Calculated properties

According to r2SCAN meta-GGA, an In_As[0] center (site 4 of 5) in monoclinic In6As5Sb (C2, monoclinic) (supercell of 36 atoms) has a mean outward NN displacement Δr around the defect of 0.122 Å and a maximum atomic displacement in the host lattice of 0.175 Å. At the HSE06 hybrid DFT level, CsRbBi2S4 (C2) (remark: doubtful: it includes the strain energy of another functional's geometry) shows an E_form of -0.78 eV/atom.